{"formula": "Al3Ga2As5", "sg": "R3m", "xc": "GFN1-xTB (tight binding)", "elastic constant C44 [GPa]": 25.36, "Poisson's ratio (Hill average)": 0.299, "Vickers hardness (empirical estimate) [GPa]": 4.370, "longitudinal speed of sound in a polycrystal [km/s]": 4.805, "transverse speed of sound in a polycrystal [km/s]": 2.573, "elastic Debye temperature [K]": 302.6}
{"formula": "Cd2Mg5O7", "sg": "R3m", "xc": "MACE-MPA-0 (machine-learned potential)", "elastic constant C44 [GPa]": 21.01, "Poisson's ratio (Hill average)": 0.350, "longitudinal speed of sound in a polycrystal [km/s]": 5.876, "transverse speed of sound in a polycrystal [km/s]": 2.821, "elastic Debye temperature [K]": 396.9}
{"formula": "NiTiSi", "sg": "F-43m", "xc": "GGA-PBEsol", "elastic constant C44 [GPa]": 108.8, "Poisson's ratio (Hill average)": 0.254, "longitudinal speed of sound in a polycrystal [km/s]": 7.554, "transverse speed of sound in a polycrystal [km/s]": 4.336, "elastic Debye temperature [K]": 595.0}
{"formula": "Nb3Ti2", "sg": "R-3m", "xc": "SevenNet-0 (machine-learned potential)", "elastic constant C44 [GPa]": 11.62, "Poisson's ratio (Hill average)": 0.466, "longitudinal speed of sound in a polycrystal [km/s]": 4.712, "transverse speed of sound in a polycrystal [km/s]": 1.182, "elastic Debye temperature [K]": 153.8}
{"formula": "HfW2Si2C5", "sg": "R3m", "xc": "PET-OMat-S (machine-learned potential)", "elastic constant C44 [GPa]": 30.64, "Poisson's ratio (Hill average)": 0.362, "longitudinal speed of sound in a polycrystal [km/s]": 5.591, "transverse speed of sound in a polycrystal [km/s]": 2.601, "elastic Debye temperature [K]": 374.8}
{"formula": "AlNb2Ti", "sg": "P42/mmc", "xc": "MACE-MPA-0 (machine-learned potential)", "elastic constant C44 [GPa]": 59.49, "Poisson's ratio (Hill average)": 0.297, "longitudinal speed of sound in a polycrystal [km/s]": 5.982, "transverse speed of sound in a polycrystal [km/s]": 3.213, "elastic Debye temperature [K]": 412.3}
{"formula": "AuZr4Ge", "sg": "I422", "xc": "PET-OMAD-S (machine-learned potential)", "elastic constant C44 [GPa]": 53.64, "Poisson's ratio (Hill average)": 0.344, "longitudinal speed of sound in a polycrystal [km/s]": 4.299, "transverse speed of sound in a polycrystal [km/s]": 2.098, "elastic Debye temperature [K]": 258.4}
{"formula": "MgGeN2 (magnesium germanium nitride)", "sg": "I-42d", "xc": "SevenNet-0 (machine-learned potential)", "elastic constant C44 [GPa]": 113.7, "Poisson's ratio (Hill average)": 0.290, "longitudinal speed of sound in a polycrystal [km/s]": 7.538, "transverse speed of sound in a polycrystal [km/s]": 4.101, "elastic Debye temperature [K]": 593.8}
{"formula": "Al2CO", "sg": "P-4m2", "xc": "PET-OMAD-S (machine-learned potential)", "elastic constant C44 [GPa]": 112.1, "Poisson's ratio (Hill average)": 0.299, "longitudinal speed of sound in a polycrystal [km/s]": 8.536, "transverse speed of sound in a polycrystal [km/s]": 4.570, "elastic Debye temperature [K]": 682.2}
{"formula": "Ga2Mo5Hf", "sg": "P-4m2", "xc": "PET-OMat-S (machine-learned potential)", "elastic constant C44 [GPa]": 74.93, "Poisson's ratio (Hill average)": 0.296, "longitudinal speed of sound in a polycrystal [km/s]": 5.417, "transverse speed of sound in a polycrystal [km/s]": 2.914, "elastic Debye temperature [K]": 384.4}
{"formula": "BaPdF6 (barium hexafluoropalladate)", "sg": "Fm-3m", "xc": "HSE12s", "elastic constant C44 [GPa]": 4.80, "Poisson's ratio (Hill average)": 0.347}
{"formula": "MgRh2Li", "sg": "Fm-3m", "xc": "GGA-PBEsol", "elastic constant C44 [GPa]": 62.78, "Poisson's ratio (Hill average)": 0.382}
{"formula": "Sc2AgSn", "sg": "Fm-3m", "xc": "r²SCAN", "elastic constant C44 [GPa]": 54.77, "Poisson's ratio (Hill average)": 0.343}
{"formula": "MnFeGa", "sg": "I4mm", "xc": "PET-OMat-S (machine-learned potential)", "elastic constant C44 [GPa]": 78.53, "Poisson's ratio (Hill average)": 0.307}
{"formula": "HfAg2Zn", "sg": "Fm-3m", "xc": "HISS", "elastic constant C44 [GPa]": 67.54, "Poisson's ratio (Hill average)": 0.383}
{"formula": "InNbHf2C", "sg": "P4/mmm", "xc": "GGA-PBEsol", "elastic constant C44 [GPa]": 54.69, "Poisson's ratio (Hill average)": 0.318, "longitudinal speed of sound in a polycrystal [km/s]": 4.811, "transverse speed of sound in a polycrystal [km/s]": 2.483, "elastic Debye temperature [K]": 320.3}
{"formula": "GaNi2La", "sg": "P63/mmc", "xc": "PET-OMat-S (machine-learned potential)", "elastic constant C44 [GPa]": 19.31, "Poisson's ratio (Hill average)": 0.333, "longitudinal speed of sound in a polycrystal [km/s]": 4.061, "transverse speed of sound in a polycrystal [km/s]": 2.031, "elastic Debye temperature [K]": 257.2}
{"formula": "AlGa2N2As", "sg": "P3m1", "xc": "MACE-MPA-0 (machine-learned potential)", "elastic constant C44 [GPa]": 41.02, "Poisson's ratio (Hill average)": 0.319, "Vickers hardness (empirical estimate) [GPa]": 6.731, "longitudinal speed of sound in a polycrystal [km/s]": 5.715, "transverse speed of sound in a polycrystal [km/s]": 2.949, "elastic Debye temperature [K]": 402.7}
{"formula": "TiV3C2P2", "sg": "P3m1", "xc": "MACE-MPA-0 (machine-learned potential)", "elastic constant C44 [GPa]": 182.2, "Poisson's ratio (Hill average)": 0.248, "longitudinal speed of sound in a polycrystal [km/s]": 8.811, "transverse speed of sound in a polycrystal [km/s]": 5.097, "elastic Debye temperature [K]": 750.9}
{"formula": "Ni3CuSn2", "sg": "P6/mmm", "xc": "SevenNet-l3i5 (machine-learned potential)", "elastic constant C44 [GPa]": 39.74, "Poisson's ratio (Hill average)": 0.365, "longitudinal speed of sound in a polycrystal [km/s]": 4.566, "transverse speed of sound in a polycrystal [km/s]": 2.103, "elastic Debye temperature [K]": 277.1}
{"formula": "ordered PtCo2Al0.5Ga2.5", "sg": "I4/mmm", "xc": "SevenNet-l3i5 (machine-learned potential)", "elastic constant C44 [GPa]": 52.73, "Poisson's ratio (Hill average)": 0.396, "longitudinal speed of sound in a polycrystal [km/s]": 4.725, "transverse speed of sound in a polycrystal [km/s]": 1.960, "elastic Debye temperature [K]": 281.1}
{"formula": "Ti2Ge3C5", "sg": "R3m", "xc": "PET-OMAD-S (machine-learned potential)", "elastic constant C44 [GPa]": 61.61, "Poisson's ratio (Hill average)": 0.290, "longitudinal speed of sound in a polycrystal [km/s]": 7.445, "transverse speed of sound in a polycrystal [km/s]": 4.051, "elastic Debye temperature [K]": 582.5}
{"formula": "TiSiSb", "sg": "P4/nmm", "xc": "PET-MAD-S 1.6 (machine-learned potential)", "elastic constant C44 [GPa]": 99.51, "Poisson's ratio (Hill average)": 0.185, "longitudinal speed of sound in a polycrystal [km/s]": 5.888, "transverse speed of sound in a polycrystal [km/s]": 3.660, "elastic Debye temperature [K]": 459.2}
{"formula": "W5HfTa2", "sg": "P-4m2", "xc": "SevenNet-l3i5 (machine-learned potential)", "elastic constant C44 [GPa]": 49.44, "Poisson's ratio (Hill average)": 0.414, "longitudinal speed of sound in a polycrystal [km/s]": 4.265, "transverse speed of sound in a polycrystal [km/s]": 1.630, "elastic Debye temperature [K]": 213.8}
{"formula": "VNbN2", "sg": "P3m1", "xc": "PET-MAD-S 1.6 (machine-learned potential)", "elastic constant C44 [GPa]": 26.73, "Poisson's ratio (Hill average)": 0.420, "longitudinal speed of sound in a polycrystal [km/s]": 6.760, "transverse speed of sound in a polycrystal [km/s]": 2.507, "elastic Debye temperature [K]": 372.0}
{"formula": "Zn4Hg2S5Se", "sg": "R3m", "xc": "Stillinger-Weber (force field)", "elastic constant C44 [GPa]": 23.80, "Poisson's ratio (Hill average)": 0.348, "longitudinal speed of sound in a polycrystal [km/s]": 4.615, "transverse speed of sound in a polycrystal [km/s]": 2.229, "elastic Debye temperature [K]": 266.3}
{"formula": "Mg2SrH6", "sg": "P-31m", "xc": "PET-MAD-S 1.6 (machine-learned potential)", "elastic constant C44 [GPa]": 26.18, "Poisson's ratio (Hill average)": 0.270, "longitudinal speed of sound in a polycrystal [km/s]": 5.811, "transverse speed of sound in a polycrystal [km/s]": 3.262, "elastic Debye temperature [K]": 460.1}
{"formula": "Ni5Pb", "sg": "R32", "xc": "MACE-MPA-0 (machine-learned potential)", "elastic constant C44 [GPa]": 42.58, "Poisson's ratio (Hill average)": 0.357, "longitudinal speed of sound in a polycrystal [km/s]": 4.483, "transverse speed of sound in a polycrystal [km/s]": 2.111, "elastic Debye temperature [K]": 302.4}
{"formula": "CsIF2", "sg": "P63/mmc", "xc": "GGA-PBEsol", "elastic constant C44 [GPa]": -0.92}
{"formula": "Al5GaN5As", "sg": "R3", "xc": "PET-OMAD-S (machine-learned potential)", "elastic constant C44 [GPa]": 74.02, "Poisson's ratio (Hill average)": 0.270, "Vickers hardness (empirical estimate) [GPa]": 12.81, "longitudinal speed of sound in a polycrystal [km/s]": 8.247, "transverse speed of sound in a polycrystal [km/s]": 4.630, "elastic Debye temperature [K]": 665.9}
{"formula": "BaLiSH", "sg": "P4/nmm", "xc": "MACE-MPA-0 (machine-learned potential)", "elastic constant C44 [GPa]": 1.91, "Poisson's ratio (Hill average)": 0.343}
{"formula": "In4Al2AsBi5", "sg": "P3m1", "xc": "GGA-PBEsol", "elastic constant C44 [GPa]": 16.11, "Poisson's ratio (Hill average)": 0.300, "longitudinal speed of sound in a polycrystal [km/s]": 3.142, "transverse speed of sound in a polycrystal [km/s]": 1.680, "elastic Debye temperature [K]": 172.0}